Calculated properties

rock-salt MgSe (Fm-3m) was studied in r2SCAN, where its net moment equals 0.0 μB per atom.